First-principles data

Within rev-vdW-DF2, the surface reaction CNH_ads → CN_ads + H_ads on single-crystal Mo(111) (remark: this method missed its lab check) is found to have a transition-state energy relative to the adsorbed reactant of 0.87 eV. CCN* dissociation into CN* and C* on Ru(0001) was studied in r2SCAN+rVV10//rev-vdW-DF2 (remark: the same calculation in rev-vdW-DF2 missed its lab check), where its transition-state energy relative to the adsorbed reactant equals 0.72 eV. the dissociation step *CF3C(O)CCO → *CC(CF3)O + *CO on the (211) facet of Ir was studied in r2SCAN+rVV10//rev-vdW-DF2 (remark: the same calculation in rev-vdW-DF2 missed its lab check), where its transition-state energy relative to the adsorbed reactant equals 0.71 eV.